First-principles data

Crystal	Case	Method	Remark	NQCC C_Q for ¹⁷O [MHz]	Quadrupole asymmetry parameter η
amorphous InGaZnO4 (cooled at 3 K/ps)	O atom (bonded to 1 In and 2 Ga; 3.75 Å from the defect) at an O vacancy (charge +2; the missing O was bonded to 1 Ga and 2 Zn; nearest metals Ga at 2.0 Å, Zn at 2.1 Å, Zn at 2.7 Å, Ga at 3.1 Å and Ga at 3.1 Å)	r2SCAN	such values missed their lab check; a learned potential made the glass; the structure isn't a minimum in HSE06; includes a lasting rearrangement of the glass	4.24	0.84